First-principles data

[revPBE] cobalt monosilicide [Fm-3m] (remark: doubtful: it includes the strain energy of another functional's geometry): energy relative to the P213 structure = 699.9 meV/atom
[r2SCAN+rVV10] alpha-cristobalite SiO2 [P41212]: energy relative to the P213 structure = -8.21 meV/atom
[rSCAN] ruthenium monosilicide [F-43m] (remark: doubtful: it includes the strain energy of another functional's geometry): energy relative to the P213 structure = 918.9 meV/atom